Computed values

Formula; Space group; Theory; Average distance from Au to its 2 nearest neighbors [Å]; Average distance from Ag to its 2 nearest neighbors [Å]
Cs2Rb2AgAuP2; C2; HSE06; 2.407; 2.453